formula	symmetry	system	functional	mean atomic volume [Å3/atom]
SbSO	I4/mmm	+1% uniaxial strain along [110]	PET-MAD-S 1.6 (machine-learned potential)	18
HfNbTa2Ge2	Cmcm	at 10 GPa	DFT (PBEsol)	17